## Sr6ScGa(BO3)6(11-20) surface (R-3, rhombohedral)
DFT (r2SCAN) results
VBM depth below vacuum: 3.87 eV

## β-NiGa
DFT (r2SCAN) results
ΔEf: -0.36 eV/atom
experiment: formation enthalpy -91 kJ/mol (B2)

## Er7IrI12 (R-3)
hybrid DFT (HSE06) results
volume: 38.0 A^3/atom

## Li2SnSeS2 (Cmc21), (100) surface
r2SCAN+rVV10 results
VBM depth below vacuum: 6.15 eV

## ZrPdSb(112) surface (Pnma, orthorhombic)
DFT-PBEsol results
work function: 4.39 eV

## Sr2TmNbO6 (Imm2, orthorhombic), gap: HSE06, wavelength: 193, thickness: 500
r2SCAN with independent particles and HSE06's gap results
variation of the optical absorption onset with polarisation: 0.23 eV
abs. coeff. (193 nm): 97.31 per μm
maximum theoretical power conversion efficiency (PCE) of a solar absorber layer 500 nm thick: 0.0 %
independent-particle electronic dielectric constant: 3.98
Abbe value: 31.7

## KAgSn3(105) surface (I4mm, tetragonal)
DFT (r2SCAN) results
surface energy σ: 0.47 J/m2

## Ni4TiGeO8 (F-43m, cubic)
r2SCAN+U results
density: 5.62 g/cm³
decomposition energy (negative if stable): 2 meV per atom

## RhAs2 (P21/c), temperature: 300
hybrid DFT (HSE06) results
lattice thermal conductivity along the most conductive direction at 300 K from the Boltzmann transport equation with HSE06: 35.88 W/mK
direction-averaged LTC in the isotopically pure limit at 300 K (phonon BTE at the HSE06 level): 33.35 W/mK
four-phonon scattering fraction for heat-carrying phonons at 300 K (BTE, HSE06): 4.0 %
phonon mean free path at which the normalized cumulative κL reaches 0.5 (BTE with HSE06, T = 300 K): 103.6 nm
BTE-calculated a-axis lattice thermal conductivity κL at T = 300 K at the HSE06 level: 31.90 W/mK
HSE06 phonon thermal conductivity in the b direction at 300 K from Boltzmann transport theory: 35.88 W/mK

## TmCuTe2 (P3m1)
DFT (r2SCAN) results
density: 7.35 g/cm³
decomposition energy (negative if stable): 33 meV per atom

## MgCrP2O7 (C2, monoclinic)
HSE06, on the structure from r2SCAN+U, of the electrons alone, at long wavelengths results
birefringence δ: 0.015
refractive index n: 1.677

## AgZn2InTe4 (I-42m)
hybrid DFT (HSE06) results
BTE-calculated a-axis lattice thermal conductivity κL at T = 300 K at the HSE06 level: 4.30 W/mK
HSE06 phonon thermal conductivity in the b direction at 300 K from Boltzmann transport theory: 4.30 W/mK
lattice thermal cond. κ_latt ∥ c (T = 300 K, HSE06, Boltzmann eq.): 4.23 W/mK
phonon mean free path at which the normalized cumulative κL reaches 0.5 (BTE with HSE06, T = 300 K): 129.5 nm
direction-averaged LTC in the isotopically pure limit at 300 K (phonon BTE at the HSE06 level): 4.32 W/mK
four-phonon scattering fraction for heat-carrying phonons at 300 K (BTE, HSE06): 19.4 %

## Ba2CuSi2O7 (P-421m, tetragonal)
r2SCAN+U results
ΔEf: -2.90 eV/atom

## Cu2V2O7 (P-1), temperature: 300, grain: 50, mass of: V, mass: 180.9
Boltzmann equation in r2SCAN+U, with V's mass set to 180.9 results
remark: without scattering by spins
orientation-averaged phonon thermal conductivity at 300 K from the Boltzmann transport equation using r²SCAN+U and a modified mass for one element: 2.41 W/mK
largest principal value of the r2SCAN+U BTE lattice thermal conductivity tensor at 300 K after mass substitution on one element: 3.27 W/mK
lattice thermal conductivity along the least conductive direction at 300 K (BTE, r2SCAN+U, atomic mass of one element modified): 1.92 W/mK
lattice thermal conductivity anisotropy ratio κ_max/κ_min at 300 K (BTE, r2SCAN+U, one element's mass changed): 1.70
r2SCAN+U BTE mean phonon thermal conductivity κph at 300 K with no isotope disorder and the mass of one element substituted: 2.41 W/mK
lattice thermal conductivity along the a axis at 300 K from the Boltzmann transport equation using r²SCAN+U, with the mass of one element altered: 2.92 W/mK

## Sr2Au3Sb (Imm2, orthorhombic)
DFT (r2SCAN) results
density: 9.15 g/cm³
decomposition energy (negative if stable): 39 meV per atom
energy of cohesion: 3.58 eV/atom
density of states at the Fermi energy: 0.21 per eV per atom

## CCTO (CaCu3Ti4O12)
r2SCAN+U results
largest atomic magnetic moment: 0.69 μB
volume magnetization μ0M: 0.00 T
magnetic energy difference ΔE = E_other − EFM (lowest-energy other order): -3 meV per magnetic atom
experiment: ordered moment 1 μB (perovskite-like, powder, for Cu, neutron diffraction)